We ran SevenNet-l3i5 (machine-learned potential) on a neutral N vacancy (site 2 of 3) in Ga2Al2N3P [Pmm2] (32-atom cell, from the pure elements) and found that its defect formation enthalpy ΔH_f is 3.30 eV.
We ran PBE+rVV10L on a (110)-oriented LuReNiAl surface [F-43m, No. 216] (d_slab = 8.9 Å) and found that its work function is 3.30 eV.
When a (010)-oriented gold trisulfide surface [Fdd2, No. 43] (d_slab = 10.8 Å) is calculated with PBE+D4, the conduction band minimum below the vacuum level is 4.89 eV.
We ran PET-OMat-S (machine-learned potential) on AlSc2N3 [C2/m, No. 12] and found that its Voigt–Reuss–Hill shear modulus is 148.3 GPa, its isotropic Young's modulus in the Voigt–Reuss–Hill (VRH) scheme is 358.7 GPa, its highest Γ-point phonon frequency of the simulation cell is 723.6 cm-1, its VRH Poisson's ratio is 0.210, its polycrystalline P-wave velocity is 9.874 km/s and its transverse wave speed c_T in a polycrystalline solid is 5.985 km/s.
We ran DFT-LDA on a neutral Sn-on-Pb antisite in a sheet of SnPbSSe (36-atom cell) and found that its calculated largest eigenvalue gap in the neighborhood of the Fermi level is 1.084 eV and its calculated HOMO-LUMO energy gap ΔE_HL is 1.084 eV.
We ran HSE06@PBE on the (11-20) surface of CdGeO3 [R-3c] (10.6 Å film) (remark: doubtful: the cells may differ in a second way, such as a distortion that only some of them made, so their differences needn't come from the stated change) and found that its calculated bandgap energy is 2.57 eV.
We ran GGA-PBEsol on Be at the B position (site 2 of 2) in InB2N3 [Cmc2_1, No. 36] (on 1 of 16 sublattice sites) and found that its a-axis length is 2.773 Å, its b is 16.18 Å, its lattice constant c is 4.465 Å, its mean dopant-site bond length (CN = 4) is 1.758 Å and its change in cell volume per atom is 0.879 %.
We ran PBE+D3(BJ) on a (010)-oriented MgCdZn2O4 surface [Amm2, No. 38] (d_slab = 8.0 Å) and found that its calculated bandgap energy is 0.00 eV.
We ran GGA-PBE on a (001)-oriented marcasite iron ditelluride surface (d_slab = 5.8 Å) (remark: doubtful) and found that its electronic DOS in a window of about ±0.2 eV centered on the Fermi energy is 1.208 states/eV per atom.
When a (11-20)-oriented InBNP surface [R3m, No. 160] (d_slab = 10.2 Å) is calculated with GGA-PBEsol, the conduction band minimum below the vacuum level is 4.53 eV.
When a (010)-oriented Ge5Si surface [Imm2, No. 44] (6.1-Å-thick slab passivated with hydrogen) is calculated with GGA-PBE, the slab thickness between the outermost non-H nuclei is 3.935 Å and the shortest distance between non-H atoms is 2.414 Å.
When a (11-20)-oriented lanthanum oxyselenide surface [P-3m1, No. 164] (d_slab = 6.1 Å) is calculated with GGA-PBEsol, the ionization energy is 4.00 eV.
When a (100)-oriented titanium(IV) oxide-II surface [Pbcn, No. 60] (d_slab = 11.3 Å) is calculated with GGA-PBEsol, the mean nearest-neighbour distance is 1.844 Å, the separation of the film's two opposite outermost atomic planes is 11.12 Å and the shortest interatomic distance is 1.766 Å.
We ran GGA-PBEsol on the (100) surface of NiZnGa4 [C2/m] (6.7 Å film) and found that its work function is 4.35 eV.
When a (110)-oriented bcc indium metal surface (d_slab = 10.5 Å) is calculated with GGA-PBEsol, the work function is 3.80 eV. Experimentally, In (I4/mmm) has a work function of 4.1 eV.
We ran PET-OMat-S (machine-learned potential) on a (001)-oriented Zr2AlN3 surface [I4/mmm, No. 139] (d_slab = 13.3 Å) and found that its surface formation energy is 1.18 J/m^2.
We ran PET-MAD-S 1.6 (machine-learned potential) on K4HgAsP [R3m, No. 160] and found that its Voigt–Reuss–Hill shear modulus is 7.31 GPa, its isotropic Young's modulus in the Voigt–Reuss–Hill (VRH) scheme is 19.21 GPa, its highest Γ-point phonon frequency of the simulation cell is 322.2 cm-1, its ΔH_mix relative to K4HgAs2 (R-3m) and K4HgP2 (R-3m) is 0.708 meV/atom, its VRH Poisson's ratio is 0.313 and its polycrystalline P-wave velocity is 3.000 km/s.
We ran r²SCAN+rVV10 on a film with its surfaces parallel to the (0001) planes of Ag2In3 (approx. thickness 12 Å, Al instead of the outermost In) and found that its work function is 4.45 eV.
When SnGe2S3Se3 [P31m, No. 157] is calculated with HSEsol (remark: doubtful: it includes the strain energy of another functional's geometry), the ΔH_mix relative to GeSSe (P3m1) and SnSSe (P3m1) is 11.85 meV/atom.
When ordered Zn0.5Cd0.5S [P-4m2, No. 115] is calculated with DFT-LDA, the ΔH_mix relative to ZnS (F-43m) and CdS (F-43m) is 16.21 meV/atom.
When a (100)-oriented Hf2Ni2Al surface [P4/mbm, No. 127] (d_slab = 10.5 Å) is calculated with GGA-PBE, the electronic DOS in a window of about ±0.2 eV centered on the Fermi energy is 0.828 states/eV per atom.
We ran GGA-PBE on a neutral Zr vacancy in Zr2Ga [I4/mcm, No. 140] (zirconium-rich, 24 atoms/cell) and found that its defect formation enthalpy ΔH_f is 3.33 eV.
We ran HSE06@PBE on a 2D form of Hf3ZrSSe7 [Cm, No. 8] (thickness of 2 layers) and found that its ionization energy is 5.97 eV.
When a neutral Te vacancy in Na2Li2TeSe [R3m, No. 160] (24-atom supercell) is calculated with GGA-PBEsol, the average displacement of first-nearest-neighbor atoms away from the defect site is -0.068 Å and the largest host-atom relaxation distance is 0.574 Å.